DFT results

SnSiO4 (space group Fmmm), at 6 GPa | HSE06@PBE | calculated band gap: 4.56 eV
rutile titania (space group P4$_2$/mnm), -1.5% isotropic strain within the (001) plane | GGA-PBEsol | out-of-plane strain normal to (001): 1.048 %
ScPb$_2$NbO$_6$ (space group Pmm2), under +3% shear between [010] and [001] | SevenNet-0 (machine-learned potential) (remark: doubtful: the cells may differ in a second way, such as a distortion that only some of them made, so their differences needn't come from the stated change) | strain energy: 1.578 meV atom⁻¹ | tangential stress: 1.176 GPa
Zn$_6$S$_5$Se (space group P3m1), -0.75% isotropic strain within the (0001) plane | GGA-PBEsol | harmonic mean of the directional hole effective masses: 0.403 m_0 | strain energy: 1.249 meV atom⁻¹ | mean in-plane stress σ$_∥$ (positive = tensile): -1.167 GPa
Mo3Al8 (space group C2/m), -1% uniaxial strain along [010] | SevenNet-0 (machine-learned potential) (remark: doubtful: it relaxed to a cell whose proportions differ from the given one's by over 8%) | volume per atom: 15.2 A^3/atom
HfWO$_5$ (space group Amm2) | GGA-PBEsol | volume per atom: 14.0 A^3/atom
TaW2Mo2C5 (space group P3m1), P3m1 order with 7% unlike pairs | PET-MAD-S 1.6 (machine-learned potential) | Hill-averaged shear modulus G$_H$: 198.6 GPa | modulus of elasticity (Hill average): 485.8 GPa | C$_{11}$: 556.5 GPa | C$_{12}$: 152.5 GPa | C$_{13}$: 136.2 GPa | C$_{33}$: 671.7 GPa
tin(II) selenide, 2D form | GGA-PBEsol (remark: doubtful: the cell may not be fully relaxed) | average two-dimensional elastic modulus E$_{2D}$: 44.64 N/m
molybdenum(IV) sulfide, 2D form | GGA-PBEsol | unit-cell parameter a: 3.140 Å | mean nearest-neighbor separation: 2.391 Å | out-of-plane distance between the outermost atoms: 3.119 Å
ordered Zr$_{0.5}$Hf$_{0.5}$O$_2$ (space group P-4m2), fixed ZrTiO$_4$ cell | GGA-PBEsol | calculated band gap: 4.27 eV
wurtzite BeTe (space group P63mc), +1.5% uniaxial strain along [11-20] | LDA | strain energy: 1.499 meV atom⁻¹ | uniaxial tensile stress (negative in compression): 1.637 GPa
Re$_3$Mn$_3$In$_2$C$_2$ (space group P4mm), +0.5% isotropic strain within the (110) plane | GGA-PBEsol (remark: not the ground state) | unit-cell parameter a: 4.036 Å | unit-cell edge length c: 8.034 Å | D$_{calc}$: 12.39 g/cc | mean nearest-neighbor separation: 2.145 Å | shortest Mn nearest-neighbour distance: 1.892 Å | maximum distance from Mn to its first-shell neighbors: 2.019 Å
LaYGa$_2$O$_6$ (space group P4/mmm), at a pressure of 9 GPa | GGA-PBEsol | calculated direct band gap: 3.535 eV
C14 TiFe$_2$, -1.5% isotropic strain within the (0001) plane | SevenNet-l3i5 (machine-learned potential) | strain energy: 0.741 meV atom⁻¹ | mean in-plane stress σ$_∥$ (positive = tensile): -0.826 GPa
Ba2AsTaO6 (space group Pmm2) | LDA (remark: doubtful: it includes the strain energy of another functional's geometry) | enthalpy of formation: -2.83 eV per atom
ordered Hf$_{0.5}$Zr$_{0.5}$Si$_{0.5}$Ge$_{0.5}$O$_4$ (space group I-4), under +2.25% shear between [110] and [001] | PBE0@PBE | calculated direct band gap: 7.029 eV
Li6SiMoO8 (space group Pm), +1.5% biaxial strain in the (001) plane | GGA-PBE | unit-cell parameter a: 5.087 Å | b lattice parameter: 6.440 Å | unit-cell edge length c: 5.411 Å | D$_{calc}$: 2.751 g/cc | mean nearest-neighbor separation: 1.796 Å | shortest Si nearest-neighbour distance: 1.659 Å
Mg$_4$Ir$_{10}$CoNiB$_4$ (space group P4/m), -1.2% isotropic strain within the (001) plane | MACE-MPA-0 (machine-learned potential) | volume per atom: 12.7 A^3/atom
ordered Ga$_{0.75}$Al$_{0.25}$P$_{0.75}$Sb$_{0.25}$ (space group P3m1) | GGA-PBEsol | bulk elastic modulus: 71 GPa
Cr$_3$GaN (space group Pm-3m), fixed Co$_3$GaN cell | LDA | calculated band gap: 0.00 eV
ordered PbS$_{0.5}$Se$_{0.5}$, 2D form, in-plane ε$_{xx}$ = ε$_{yy}$ = +1% | GGA-PBEsol (remark: doubtful) | harmonic mean of the directional hole effective masses: 0.183 m_0
Cd5HgSe6 (space group P-3m1), on the lattice of Cd5HgS6 | GGA-PBEsol (remark: doubtful) | density of states within about 0.4 eV of the Fermi energy: 0.218 states/eV per atom
AlCNi$_3$ (space group Pm-3m) | MACE-MPA-0 (machine-learned potential) | enthalpy of formation: -0.20 eV per atom
MgIn$_3$ (space group Pm-3m) | GGA-PBEsol | density of states within about 0.2 eV of the Fermi energy: 0.383 states/eV per atom | average Fermi velocity: 12.72 10⁵ m/s
In$_2$Al$_4$NP$_5$ (space group Cm) | GGA-PBEsol | enthalpy of formation: -0.40 eV per atom
lead(II) selenide (space group Cmcm), uniaxial strain ∥ [100]: -1.2% | rev-vdW-DF2 | maximum distance from Pb to its first-shell neighbors: 3.091 Å | mean ε$_{trans}$: 0.341 %
LiBaAs (space group P-6m2), +2.4% isotropic strain within the (0001) plane | SevenNet-l3i5 (machine-learned potential) (remark: without LO-TO splitting) | maximum zone-center phonon frequency (no LO-TO splitting): 284 cm⁻¹
In2AlN3 (space group P-3m1), at 2 GPa | r²SCAN | calculated band gap: 1.73 eV
LuInTa$_2$O$_8$ (space group P2), (001)-plane biaxial strain: +3%, cell clamped out of plane | GGA-PBEsol | strain energy: 23.39 meV atom⁻¹ | mean in-plane stress σ$_∥$ (positive = tensile): 10.04 GPa
HfV (space group P-6m2) | PET-OMat-S (machine-learned potential) | lowest zone-center optical phonon frequency (negative if imaginary): 97.83 cm⁻¹
HfSnSi$_2$O$_8$ (space group I-4m2) | GGA-PBEsol (remark: doubtful: it includes the strain energy of another functional's geometry) | enthalpy of formation: -2.77 eV per atom
LaPbAlTiO6 (space group P4/nmm) | AM05 | calculated band gap: 1.56 eV